Simulation summary

ordered HfS1.5Se0.5 in P3m1, no. 156
functional: rSCAN
calculated largest gap near E_F: 0.952 eV
calculated energy gap between occupied and unoccupied states: 0.952 eV

InAg2CuBa in I4mm, no. 107
functional: PET-OMat-S (machine-learned potential)
enthalpy of formation: -0.17 eV per atom

PdRh4Ta5 in P4/mmm, no. 123, (101)-oriented surface, t_film = 8.4 Å
functional: r2SCAN meta-GGA
WF: 4.09 eV

GaCuPdIr in F-43m, no. 216
functional: BEEF-vdW
remark: doubtful: it includes the strain energy of another functional's geometry
enthalpy of formation: -0.29 eV per atom

dicalcium cuprate in Immm, no. 71, (100)-oriented surface, t_film = 9.7 Å
functional: HSE06 hybrid DFT
WF: 3.07 eV

SrHfO3 in Cmcm
functional: DFT-LDA
calculated largest gap near E_F: 3.821 eV
calculated energy gap between occupied and unoccupied states: 3.821 eV
experimental value: SrHfO3 (cubic perovskite, Pm-3m): band gap 6.1 eV

MnLaSbO6 in P312, no. 149
functional: DFT (PBEsol)
highest spin magnetic moment among all atomic sites: 2.511 μB

Ga2Y2Se in R-3m, no. 166
functional: r2SCAN meta-GGA
a-axis length: 4.110 Å
unit cell dimension c: 22.88 Å